Computed values

compound, system, functional, remark, isotropic hyperfine coupling constant of ¹⁷⁷Hf [MHz], ¹⁷⁷Hf anisotropic hyperfine parameter b (A∥ = a + 2b) [MHz]
m-HfO2, "Sn–Nb complex (Sn_Hf–Nb_Hf), charge -2, spin 1/2, about C1 symmetry, nucleus: Hf with 7 O at 2.04 to 2.25 Å, 3.54 Å from the atom with the most spin", PBEsol on HSE06 geometries, hardly checked against measurements for such a metal; the isotropic part lacks core polarization, 5.92, 0.26